Simulation summary

| crystal | method | remark | electronic dielectric constant | static dielectric constant |
|---|---|---|---|---|
| 66.7Al2O3·33.3ZrO2 glass | r2SCAN+rVV10 | a learned potential made the glass | 3.22 | 12.9 |